Calculated properties

1. a-InGaZnO₄ at a low density of 5.53 g/cm³, Zn atom (bonded to 5 O; to 4 O without the defect; 2.99 Å from the defect) at an O vacancy (charge +2; the missing O was bonded to 1 In, 1 Ga and 1 Zn; nearest metals Zn at 2.4 Å, In at 2.5 Å, Ga at 2.7 Å, Zn at 3.0 Å and In at 3.2 Å): HSE06 on r2SCAN geometries (remark: such values missed their lab check; a learned potential made the glass) quadrupole coupling C_Q of ⁶⁷Zn -21.4 MHz